{"compound": "Mn₂MgO₈", "space_group": "No. 164", "system": "2D slab, 1 layer", "method": "rVV10", "E_f [eV/atom]": -1.6}